Computed values

GaAs:Se (F-43m, N_Se = 6.9×10²⁰ cm⁻³, 3.12% of As sites), periodic charge-neutral doping, pristine r2SCAN lattice constants, SOC not included
functional: TASK on r2SCAN geometries
remark: the same calculation in HSE06 missed its lab check
optical bandgap increase with E_F raised rigidly in the undoped host bands to give the same electron count: 0.728 eV
electron effective mass from the plasma frequency (undoped host, rigid bands, same n): 0.209 m0
rigid-band unscreened plasma energy of the pristine host at equal electron density: 2.13 eV

amorphous-phase In2O3, In atom (bonded to 6 O; 3.99 Å from the defect) at an O vacancy holding one H (charge +1; as H on metal; the missing O was bonded to 4 In; nearest metals In at 1.8 Å, In at 2.6 Å, In at 2.6 Å, In at 3.6 Å and In at 3.6 Å)
functional: DFT-r2SCAN
remark: not checked against measurements; a learned potential made the glass; includes a lasting rearrangement of the glass; without the cell's charged background, about 0.2 eV higher per unit of positive charge; with the core hole its sign may differ
initial-state ΔBE(In 1s) vs. the In mean in the defect-free film: -0.24 eV
In 1s BE shift (initial state only, same atom, defective minus pristine): -0.13 eV

OH-terminated amorphous SiO2 (4.1 OH nm⁻²), reaction O-[C3H9Si]* + Ru(EtCp)2 → O-Ru(EtCp)* + [C3H9Si]EtCp (Ru(EtCp)2 = bis(ethylcyclopentadienyl)ruthenium) at a full inhibitor layer of hexamethyldisilazane (bound by SiMe3(NHSiMe3) + H* → SiC3H9* + SiC3H11N; 2.8 per nm²), in-plane cell area 1.45 nm²
functional: ωB97M-V//r2SCAN+rVV10
remark: not checked against measurements; from a constrained structure, not a true saddle; one patch of a glass that a learned potential made; the slab has a lower form
saddle-point energy relative to the isolated reactants: 3.57 eV
energy barrier with respect to the adsorbed state: 4.32 eV

c-Si, substitutional Y atom, charge 0, spin 1/2, about C1 symmetry, nucleus: Si with 4 Si at 2.35 to 2.36 Å, 5.32 Å from the atom with the most spin
functional: DFT-HSE06
remark: sensitive to the k-mesh; the isotropic part lacks core polarization
weakest principal silicon-29 hyperfine coupling: -26.0 MHz
²⁹Si A-tensor principal component of second-largest magnitude: -26.3 MHz
²⁹Si HF tensor principal value A_ii (largest in magnitude): -37.4 MHz